First-principles data

| Compound | Symmetry | Theory | Remark | Energy of mixing from Rh3PtAl4 and Ir3PtAl4 in the Pmmm structure [meV/atom] |
|---|---|---|---|---|
| Ir3Rh3Pt2Al8 | Fmm2 | MS-PBEl | doubtful: it includes the strain energy of another functional's geometry | 0.513 |